{"compound": "monoclinic AuNiLa2", "space_group": "P2_1/m", "method": "r2SCAN", "Im ε_inter at ħω = 0.5 eV": 58, "Im ε_inter at ħω = 0.75 eV": 37, "Im ε_inter at ħω = 1 eV": 27, "Im ε_inter at ħω = 1.25 eV": 22, "Im ε_inter at ħω = 1.5 eV": 19, "Im ε_inter at ħω = 2 eV": 17}
{"compound": "orthorhombic AuCu3Sr4", "space_group": "Pmm2", "method": "r2SCAN", "L* value": 82, "CIE 1976 a* coordinate": -4, "b*": 11, "C*ab": 12}
{"compound": "monoclinic Mo2NCl8", "space_group": "P2/c", "method": "r2SCAN+U+rVV10", "ΔE_hull [meV atom⁻¹]": 199, "ρ [g/cm3]": 2.97}
{"compound": "tetragonal PtPd15Fe4", "space_group": "P4/mmm", "method": "r2SCAN", "ΔHf [eV/atom]": -0.14}
{"compound": "cubic Cu5U", "space_group": "F-43m", "method": "r2SCAN", "density of states at the Fermi level with spin-orbit coupling [per eV per atom]": 0.72}
{"compound": "monoclinic Al3Ga4", "space_group": "C2/m", "method": "r2SCAN", "plasma frequency [eV]": 9.19, "rms electron group velocity at EF [×10⁵ m/s]": 12.6, "figure of merit ρ0λ [×10⁻¹⁶ Ω m²]": 7.81, "lowest free-carrier plasma energy [eV]": 8.59, "Drude plasma energy (maximum over directions) [eV]": 9.68, "electrical resistivity times electron mean free path (ρ·λ) for transport along the best axis [×10⁻¹⁶ Ω m²]": 7.33}
{"compound": "rhombohedral Ni6V", "space_group": "R-3m", "method": "r2SCAN", "unscreened Drude plasma energy [eV]": 2.86, "unscreened plasma energy (minimum over polarisation directions) [eV]": 2.55, "plasmonic figure of merit −ε′/ε″ at 633 nm": 0.74, "solar absorptance at zero transmittance [%]": 28, "luminous transmittance of a 10 nm thick film [%]": 18, "spectral width of the indefinite-permittivity range [eV]": 0.00}
{"compound": "hexagonal indium(III) telluride (In2Te3)", "space_group": "P6_1", "method": "r2SCAN + spin-orbit coupling", "valence-band spin splitting [meV]": 0.00, "coefficient α of the SOC-induced valence-band spin splitting [eV Å]": 0.11, "spin splitting of the conduction band [meV]": 0.00}